Computed values

With DFT-LDA, we obtain for trigonal La3Se2S in P-3m1 a N(E) within ~0.4 eV of EF of 0.634 states/eV per atom. With rev-vdW-DF2, we obtain for a S dopant on a Se site (site 3 of 4) in monoclinic HfZr2TaSe8 in P2/m (on 1 of 16 sublattice sites) a N(E) within ~0.4 eV of EF of 0.307 states/eV per atom. With HSE, we obtain for a neutral Fe-on-Zr antisite (14-fold site) in Zr6FeGa2 in P-62m (27-atom cell) a N(E) within ~0.4 eV of EF of 0.693 states/eV per atom, a spin polarisation of the electronic states near the Fermi level of 3.95 %, a total magnetic moment per cell of 2.961 Bohr magnetons and a maximum atom-resolved spin moment of 3.311 Bohr magnetons. Calculations on SrPd2Au4 in I4/mmm with r²SCAN yield a N(E) within ~0.4 eV of EF of 0.335 states/eV per atom. With optB86b-vdW, we obtain for a Pt dopant on a Pd site in hexagonal VPd3 in P63/mmc (on 1 of 18 sublattice sites) a N(E) within ~0.4 eV of EF of 0.956 states/eV per atom, a spin polarisation of the electronic states near the Fermi level of 47.25 %, a total magnetic moment per cell of 6.498 Bohr magnetons and a maximum atom-resolved spin moment of 1.000 Bohr magnetons. Calculations on an Au dopant on a Hg site in tetragonal Pd5HgP in P4/mmm (on 1 of 4 sublattice sites) with LDA (VWN) yield a N(E) within ~0.4 eV of EF of 0.478 states/eV per atom. Calculations on L21 VNi2Al with optB88-vdW yield a N(E) within ~0.4 eV of EF of 1.051 states/eV per atom. With TM, we obtain for a Rh dopant on a Co site in tetragonal HfCo2B2 in I4/mmm (dopant: Rh, 10%) a N(E) within ~0.4 eV of EF of 0.422 states/eV per atom.